Simulation summary

amorphous InGaZnO4 generated with a cooling rate of 270 K/ps, O atom (neighbours Ga at 1.87 Å (which has 4 O), Zn at 1.99 Å (4 O), Zn at 2.07 Å (4 O), Zn at 2.15 Å (6 O)), pristine, quenched model 4, 1 eV broadening, energies calibrated against the measured ZnO peak by r2SCAN with half a core hole (remark: such values missed their lab check; a learned potential made the glass) → O K-edge onset energy (σ = 0.25 Mb) 532.36 eV, O K-edge XAS centroid (528–548 eV) 538.80 eV, O K-edge XANES peak energy (peak 1 of 3) 535.4 eV, E_peak (O K-edge XAS, 2nd of 3 peaks) 537.7 eV, O K-edge XANES peak position (peak 3 of 3) 546.2 eV
protolytic equilibrium [Sb(H3SiO4)(OH)2(H2O)] ⇌ [Sb(H2SiO4)(OH)2(H2O)]⁻ + H⁺ in aqueous medium, ligand, in any protonation state: silicate by ωB97M-V/C-PCM//B3LYP-D4 with no outer waters and a literature proton hydration energy (remark: the same calculation in ωB97M-V/SMD missed its lab check) → negative base-10 logarithm of the acid dissociation constant at 25 °C 12.1
amorphous SiO2 surface with 4.1 OH nm⁻², etch step (*O)3Si(OH) + HF(g) + H2O(g) → (*O)3SiF + H2O(g) + H2O(g) (HF replacing OH, with H2O as the proton's relay), site with one Si atom initially bonded to four O atoms (1.59, 1.61, 1.64, 1.65 Å), 1.45 nm² surface cell by transition-state theory on rev-vdW-DF2//r2SCAN+rVV10 (remark: r2SCAN+rVV10 missed its lab check on barriers; one patch of a glass that a learned potential made; one site of one small amorphous model; the surface is metastable, as it has a lower form) → log10 of the unimolecular rate constant in s⁻¹ at 25 °C, adsorbed state to transition state -8.2, log10 of the unimolecular rate constant in s⁻¹ at 250 °C, adsorbed state to transition state 0.3, log10 of the unimolecular rate constant in s⁻¹ at 600 °C, adsorbed state to transition state 4.8
gaseous BiF, name: bismuth monofluoride by ωB97M-V//ωB97X-D3(BJ) → Bi 6p contribution to the orbital occupied by the extra electron at the optimized anion geometry 95 %, r_rms of the extra electron's orbital in the relaxed anion 2.0 Å
Rh4Al13 [C2/m] by rev-vdW-DF2 (remark: not checked against measurements) → ΔGf(200 °C), harmonic approximation -0.593 eV atom⁻¹, ΔGf(300 °C), harmonic approximation -0.592 eV atom⁻¹, ΔGf(400 °C), harmonic approximation -0.591 eV atom⁻¹
In3AlAs4 [P-43m], Ni-for-In substitution, ordered structure, atoms exchanged with the bulk elements by r2SCAN+rVV10 with HSE06 band edges (remark: not checked against measurements) → energy of defect formation with the Fermi level at the gap centre 1.79 eV, thermodynamically stable charge state at EF = E_VBM + Eg/2 -1 e
hydroxylated α-Al2O3(0001) at 15.3 bridging OH per 100 Å² after adsorbing 2.9 HCl per 100 Å², cell area 1.37 nm² by HSE06//r2SCAN+rVV10 → VBM of the upper half of the slab vs. vacuum -8.46 eV, lowest empty level of the top half of the slab, measured from vacuum -1.90 eV
B-Ta2O5, In-for-Ta substitution by HSE06 (remark: the host's gap is unsure) → (0/1-) acceptor level above the valence band 0.94 eV, (0/1-) acceptor level below the conduction band 3.82 eV, (1-/2-) double acceptor level above the valence band 1.26 eV, (1-/2-) double acceptor level below the conduction band 3.50 eV
short-circuited thin-film capacitor of (001)-oriented P4mm PbTiO3 contacted by the RuO2 planes of two SrRuO3(001) electrodes, 17 cation planes thick, ending in PbO, cubic perovskite SrRuO3 strained to fit the film, abrupt single-domain model, with Ba in place of all the outermost cations at its top interface by PBEsol with a finer k-mesh on r2SCAN+rVV10 geometries (remark: not checked against measurements) → Eup − E_down per unit area -0.04 J/m^2
Mg at the coincidence interface of Mo(110) with Ru(0001), one solute atom per 1.05 nm², matched at 15:16 surface cells, rotated by 24.7°, Ru strained by 3% and 0.9% by PBEsol (remark: not checked against measurements; an idealized interface, with no sites tried inside the Ru) → energy change on moving the solute from a substitutional site in bulk Mo to the most stable segregation site -0.35 eV
the aqueous cleavage of the Si-O bond of Si(CH2SiH3)(OH)2-OSiH3 (a cluster model of a low-k film or a silane's monolayer) by F⁻, 3 further explicit waters, etchant at 1 mol/L, associative path by LC-ωPBE-D3(BJ)/SMD//B3LYP-D4 (remark: this method missed its lab check; the change with temperature is unreliable) → base-10 logarithm of the per-bond Eyring rate in s⁻¹ at 80 °C and an etchant concentration of 1 mol L⁻¹ -0.2
cubic BAs [F-43m], interstitial Mg, charge +2, no free-carrier scattering, 1e20 defects/cm³ by PBEsol (partly with r2SCAN force constants) + T-matrix and Boltzmann transport (remark: the same calculation in r2SCAN missed its lab check on dopants that give free carriers; from a small supercell, whose images affect the defect strongly) → κL (300 K, boundary MFP 20 nm) 16.9 W m-1 K-1, κL (300 K, boundary MFP 100 nm) 42.4 W m-1 K-1, κL (300 K, boundary MFP 1000 nm) 90.7 W m-1 K-1
the gas-phase dissociative ionization e⁻ + Al(nPr)Cl → AlCl⁺ + nPr + 2 e⁻ by r2SCAN-D4//ωB97X-D3(BJ) (remark: not checked against measurements) → thermochemical threshold Eth(0 K) 10.37 eV
SiH2(NHtBu)2 adsorbed on bare monoclinic HfO2(-111), coverage 0.76 per nm², intact by RPBE-D3//r2SCAN+rVV10 (remark: not checked against measurements; at best metastable, as a reacted form is lower in r2SCAN+rVV10) → adsorption energy, defined as E(adsorbate/surface) − E(surface) − E(free adsorbate) -1.98 eV
WOCl4 + SiH4 → WH(SiH3O)Cl4 addition transition state in the gas phase, on the singlet potential energy surface by ωB97X-D3(BJ) → modulus of the imaginary frequency ω‡ 330 cm^-1, bond length d_W–Si of the additional bond between the two reacting species 2.83 Å, MBO(W–Si) for the additional bond between reactants 1 and 2 0.28, sum of Hirshfeld charges on the atoms of the first reactant -0.06 e
MgO [Fm-3m], Cu on Mg's site by r2SCAN with HSE06 band edges (remark: a charge may not be stable; the carriers may be the host's own; this method missed its lab check) → highest thermodynamically stable charge state 2 e